First-principles data

monoclinic zirconia [P2_1/c, no. 14], H_i–Sc_Zr, charge +1, spin 1/2, about C1 symmetry, nucleus: Sc with 7 O at 2.11 to 2.27 Å and 1 H at 2.28 Å, part of the defect, 2.27 Å from the atom with the most spin
functional: DFT-HSE06
remark: transition-metal guests' couplings missed their lab check; a lower, rearranged state exists
A(⁴⁵Sc) principal value of smallest magnitude: -9.75 MHz
scandium-45 principal hyperfine parameter of second-largest magnitude: -10.2 MHz
largest-magnitude principal value of the ⁴⁵Sc hyperfine tensor: -10.9 MHz
⁴⁵Sc contact hyperfine coupling due to core spin polarization: 1.41 MHz